At the rev-vdW-DF2 level, an ordered monolayer of the thiol C10H5F17S (R-SH → RS* + ½ H2, R = 1H,1H,2H,2H-perfluorodecyl) on bare Ag(111) surface (2.32 molecules per nm², 1 per cell) (remark: not checked against measurements; without the metal adatoms that real thiolates bind) shows a grafting energy per molecule from the vapour onto the ungrafted surface (favourable when negative) of -1.38 eV and a monolayer formation energy per unit area from the uncoated surface and the gas (negative if favourable) of -3.2 eV/nm².
According to PBEsol, polar orthorhombic Hf0.5Zr0.5O2 (space group Pca2_1) with 3.12% of the cations replaced by Ta and 1.56% of the anions replaced by N (stress-free, one quasi-random Zr16Hf15TaO63N cell, uniform polarization reversal with the polar and spacer layers swapping roles) (remark: not checked against measurements; another path to the same state is lower) has a transition-state energy for polarization switching, relative to the initial polar state of 95.2 meV per formula unit.
At the transition-state theory with Eckart tunneling on PW6B95-D3(BJ)//ωB97X-D3(BJ) level, the gas-phase abstraction TaI5 + H → TaI4 + HI (remark: not checked against measurements; strong spin-orbit coupling is left out) shows a log10 of the high-pressure-limit rate constant (cm³ molecule⁻¹ s⁻¹) at 100 °C of -9.3, a log10 of the high-pressure-limit rate constant (cm³ molecule⁻¹ s⁻¹) at 200 °C of -9.4, a log10 of the high-pressure-limit rate constant (cm³ molecule⁻¹ s⁻¹) at 300 °C of -9.4 and a log10 of the high-pressure-limit rate constant (cm³ molecule⁻¹ s⁻¹) at 400 °C of -9.4.
According to binary-encounter-Bethe (BEB) theory on Hartree-Fock orbitals with an ωB97M-V threshold, gaseous BiMe3 (name: trimethylbismuth) (remark: not checked against measurements) has a maximum of the total ionization cross section σ_ion(E) for electron collisions of 14.1 Å² and an electron ionization (EI) cross-section peak energy of 64 eV.
According to transition-state theory on r2SCAN+rVV10, butylphosphonic acid adsorbed on disordered RuO2 layer on Ru(0001), with 3.8 OH per nm² (a model of ruthenium's native oxide) (1.57 nm² cell, gas at 10 Pa) (remark: not checked against measurements; a lower, reacted state exists; one patch of a glass that a learned potential made) has a log10 θ_mol,eq (fractional, non-reactive) at 250 °C of 0.0.
According to LDA on r2SCAN geometries, slip by 1/3[-12-10] on (10-10) in osmium (P63/mmc) (under 3% tensile strain along the plane's normal, counting the work against that constant stress) (remark: not checked against measurements) has an unstable stacking fault energy γ_usf with relaxation only normal to the slip plane of 1185 mJ/m².
According to LAK ΔSCF on r2SCAN geometries, a Ga atom (neighbours O at 1.83, 1.86 and 1.92 Å; H at 1.55 Å; nearest metal Zn at 2.95 Å; 1.55 Å from the defect) at interstitial H (charge -1; as H on metal; nearest metals Ga at 1.6 Å, Ga at 2.9 Å, Ga at 3.1 Å, In at 3.2 Å and In at 3.2 Å) in amorphous phase of In-Ga-Zn-O with 1:4:1 cation stoichiometry (remark: not checked against measurements; a learned potential made the glass; usually not the lowest form at this charge; includes a lasting rearrangement of the glass; without the cell's charged background, about 0.2 eV higher per unit of positive charge) has a core-electron binding energy shift ΔCEBE of Ga 2p from the Ga mean in the defect-free film of -0.43 eV.
At the HSE06+rVV10 on r2SCAN+rVV10 geometries level, one Mg atom on an ideal, vacancy-free InSe ML membrane (freestanding) (where it lands, in a periodic sheet of 64 atoms) shows a highest occupied eigenvalue aligned to the electrostatic vacuum potential on the atom's side of -4.48 eV and an energy of the lowest unoccupied state referenced to the atom-side vacuum level of -3.74 eV.
At the transition-state theory with Eckart tunneling on ωB97M-V//ωB97X-D3(BJ) level, the gas-phase protolysis MoCp(CO)2(NO) + HCOOH → Mo(HCOO)(CO)2(NO) + CpH (remark: this method missed its lab check on rates) shows a log₁₀ reaction probability per collision (100 °C, high-pressure limit) of -23.9, a log₁₀ reaction probability per collision (200 °C, high-pressure limit) of -20.2, a log₁₀ reaction probability per collision (300 °C, high-pressure limit) of -17.7 and a log₁₀ reaction probability per collision (400 °C, high-pressure limit) of -15.9.
At the r2SCAN + transition-state theory with r2SCAN vibrations level, vanadium trialuminide (I4/mmm) (0.2 at.% excess V, D022 structure) (remark: this method missed its lab check on diffusion in compounds; a lower path may exist) shows an Ea of Al net-transport diffusivity (not tracer) at 300 °C, ∥ c of 2.85 eV, a log₁₀(Dc / cm² s⁻¹) for net Al transport at 100 °C (non-tracer) of -39.9, a log₁₀(Dc / cm² s⁻¹) for net Al transport at 300 °C (non-tracer) of -26.6, a log₁₀(Dc / cm² s⁻¹) for net Al transport at 400 °C (non-tracer) of -22.9, a D0 of Al for net transport (not tracer), ∥ c of 0.03 cm²/s and an activation volume of the non-tracer, net-transport diffusivity of Al in the [001] direction of 1.02 atomic volumes.
At the ωB97M-V/SMD//B3LYP-D4 level, the first transition state of the Si-N bond-breaking wet-etch reaction of SiF3-NHSiH3 (SiN_x cluster model) with aqueous H2F3⁻ (3 further explicit waters, etchant at 1 mol/L, associative path; at this point: Si-F forms and H transfer) shows a WBI(Si–N_leaving) of 0.85, a net atomic charge of the silicon centre from intrinsic atomic orbitals of 2.04 e, an IAO partial charge of the leaving nitrogen atom of -1.21 e and a Wiberg bond index of the forming Si–F bond of 0.12.
According to r2SCAN+rVV10, the reaction Si-O + NH3 → Si-NH2 + H-O of one molecule with one Si-O bond in amorphous SiOCN (hydrogen content 11 at.%, cell composition Si40O40N18C10H14) (at one 1.64 Å bond picked as typical, with the attacked Si bonded to 4 O, and the leaving O to 2 Si at an angle of 114° to the bond, in the product) (remark: the glass is a bond-switching model) has a distance of the departing oxygen atom from the attacked silicon atom of 3.24 Å, a distance between the attacked Si and the N of the molecule of 1.73 Å, a d(N_molecule–H_transferred) of 1.52 Å and a r(leaving O···transferred H) of 1.01 Å.
At the transition-state theory on optB88-vdW//r2SCAN+rVV10 level, tetrakis(dimethylamido)hafnium adsorbed on a full inhibitor layer of ethanol (bound by EtOH + OH* → C2H5O* + H2O; 4.7 per nm²), less one molecule per cell, on amorphous Ta2O5 with 4.7 OH per nm² (1.27 nm² cell, gas at 10 Pa) (remark: not checked against measurements; one patch of a glass that a learned potential made; the slab has a lower form; with estimated vibrations) shows a log10 θ_mol,eq (fractional, non-reactive) at 250 °C of -2.8.
At the harmonic transition-state theory on RPBE//rev-vdW-DF2 level, the reaction CH3CH2CH2* → CH3CH2CH* + H* on Si-terminated tetragonal MoSi2(112) (remark: the barrier may be too low, as DFT didn't follow the whole path) shows a base-10 logarithm of the forward reaction rate constant in s⁻¹ at 200 °C of -2.9, a base-10 logarithm of the forward reaction rate constant in s⁻¹ at 300 °C of -0.2, a base-10 logarithm of the forward reaction rate constant in s⁻¹ at 400 °C of 1.8 and a log10 kb (s⁻¹ per site, unit coverages) at 300 °C of 3.6.
According to r²SCAN, an O atom (bonded to 2 In and 1 Ga; 2.65 Å from the defect) at interstitial H (charge -1; as H on metal; nearest metals In at 1.8 Å, In at 2.7 Å, In at 2.7 Å, In at 3.1 Å and In at 3.1 Å) in amorphous phase of In-Ga-Zn-O with 10:1:1 cation stoichiometry (remark: such values missed their lab check; a learned potential made the glass; usually not the lowest form at this charge) has a ¹⁷O quadrupole coupling constant (C_Q) of 4.88 MHz and an EFG asymmetry parameter η of 0.33.
According to LAK on r2SCAN geometries, an O atom (bonded to 2 Ga and 1 Zn; 2.99 Å from the defect) at an O vacancy (charge +2; the missing O was bonded to 1 In, 1 Ga and 1 Zn; nearest metals Zn at 2.2 Å, Ga at 3.0 Å, Zn at 3.4 Å, In at 3.4 Å and Zn at 3.4 Å) in low-density a-InGaZnO4 (ρ = 5.24 g/cm³) (remark: such values missed their lab check; a learned potential made the glass; the structure isn't a minimum in HSE06; includes a lasting rearrangement of the glass) has a ¹⁷O quadrupole coupling constant (C_Q) of 5.85 MHz.